Crystal & Symmetry & Functional & Result \\
\hline
Na2SrIrO4 & I-4m2 & DFT (r2SCAN) & electron occupation of the 5d subshell per iridium atom 6.6; VBM-referenced center of mass of the occupied Ir 5d partial DOS -3.89 eV; electron occupation of the 2p subshell per oxygen atom 5.1; VBM-referenced center of mass of the occupied O 2p partial DOS -3.14 eV \\
orthorhombic Sr₃LaFe₂O₈ & Amm2 & r²SCAN+U & electron occupation of the 5d subshell per lanthanum atom 1.2; VBM-referenced center of mass of the occupied La 5d partial DOS -2.78 eV; electron occupation of the 4f subshell per lanthanum atom 0.2; VBM-referenced center of mass of the occupied La 4f partial DOS -1.99 eV; electron occupation of the 3d subshell per iron atom 5.6; VBM-referenced center of mass of the occupied Fe 3d partial DOS -6.09 eV \\
rhombohedral EuGa₂Sb₂O₇ & R32 & DFT (r2SCAN) & electron occupation of the 2p subshell per oxygen atom 5.0; VBM-referenced center of mass of the occupied O 2p partial DOS -5.99 eV \\
monoclinic LiSmO₂ & P2₁/c & DFT (r2SCAN) & electron occupation of the 5d subshell per samarium atom 1.3; VBM-referenced center of mass of the occupied Sm 5d partial DOS -2.33 eV; electron occupation of the 2p subshell per oxygen atom 5.0; VBM-referenced center of mass of the occupied O 2p partial DOS -1.68 eV \\